First-principles data

Task: estimate the HSE06 (relaxed in HSE06) result for an O vacancy holding one H in amorphous In-Sn oxide (In:Sn = 1:1) (site-averaged) (remark: a learned potential made the glass; not checked against measurements).
Answer: reaction energy per H for filling the vacancy from H2 gas (negative = favorable), charge state 0 when empty and +1 when filled, Fermi level at the CBM -0.29 eV and reaction energy per H for filling the vacancy from H2 gas (negative = favorable), charge state +2 when empty and +1 when filled, Fermi level at the CBM -0.26 eV

Q: What does HISS give for V_O–2H complex in low-density a-InGaZnO4 (4.75 g/cm³) (site-averaged) (remark: a learned potential made the glass; not checked against measurements)?
A: The reaction energy per H for filling the vacancy from H2 gas (negative = favorable), charge state 0 when empty and 0 when filled, Fermi level at the CBM is 0.00 eV.